| formula | space group | method | ΔE_mix vs. P-42m Cu2ZnI4 and P-42m Cu2ZnCl4 [meV atom⁻¹] |
|---|---|---|---|
| Cu2ZnICl3 | Cm, monoclinic | LDA | 14.99 |